Crystal & Symmetry & Case & Functional & Result & measured \\
\hline
InGa$_2$AsPSb & #25 & 1:1 superlattice & r²SCAN & density 5.226 g/cm³; mean distance to the nearest neighbour 2.481 Å; lattice constant a 4.142 Å; lattice constant b 12.57 Å; lattice constant c 5.884 Å; mean distance from As to its 4 nearest neighbours 2.516 Å & - \\
AgGaS$_2$ & #115 & - & HSE06 & density 4.626 g/cm³; mean distance to the nearest neighbour 2.368 Å; lattice constant a 3.755 Å; lattice constant c 6.152 Å; mean distance from S to its 4 nearest neighbours 2.432 Å & AgGaS2 (chalcopyrite, I-42d): density 4.7 g/cm³ (298 K) \\
LaZnGa$_2$Ge & #107 & - & r²SCAN & density 6.857 g/cm³; mean distance to the nearest neighbour 2.658 Å; lattice constant a 4.483 Å; lattice constant c 10.04 Å; mean distance from Ga to its 8 nearest neighbours 2.877 Å & - \\
HfNb$_2$ & #63 & - & r²SCAN & density 10.42 g/cm³; mean distance to the nearest neighbour 2.740 Å; lattice constant a 3.397 Å; lattice constant b 13.75 Å; lattice constant c 4.974 Å; mean distance from Hf to its 14 nearest neighbours 3.149 Å & - \\
MnCoN$_2$ & #115 & 1:1 superlattice & r²SCAN & density 6.244 g/cm³; mean distance to the nearest neighbour 1.816 Å; lattice constant a 2.991 Å; lattice constant c 4.218 Å; mean distance from Co to its 4 nearest neighbours 1.859 Å; mean distance from Mn to its 4 nearest neighbours 1.802 Å & - \\
Y2Ni2Au & Cmmm & - & r²SCAN & density 8.583 g/cm³; mean distance to the nearest neighbour 2.605 Å; lattice constant a 3.802 Å; lattice constant b 13.59 Å; lattice constant c 3.685 Å; mean distance from Y to its 10 nearest neighbours 2.990 Å & - \\
ordered Zn$_{0.5}$Cd$_{0.5}$Se$_{0.25}$Te$_{0.75}$ & #160 & 4:4 superlattice & PBEsol & density 5.743 g/cm³; mean distance to the nearest neighbour 2.638 Å; lattice constant a 4.361 Å; lattice constant c 86.10 Å; mean distance from Cd to its 4 nearest neighbours 2.737 Å; mean distance from Zn to its 4 nearest neighbours 2.625 Å & - \\
NaSbSe$_2$ & #166 & - & r²SCAN & density 4.863 g/cm³; mean distance to the nearest neighbour 2.926 Å; lattice constant a 4.122 Å; lattice constant c 21.07 Å; mean distance from Sb to its 6 nearest neighbours 2.894 Å & NaSbSe2 (β, NaCl type, high-temperature modification, Fm-3m): density 4.68 g/cm³ (directly measured, not X-ray density) \\